compound	space group	functional	shear elastic modulus [GPa]	Young's modulus [GPa]
V3Mo2Ru	Cmmm	r2SCAN	102	268
In2Y6C	No. 225	r2SCAN	44	106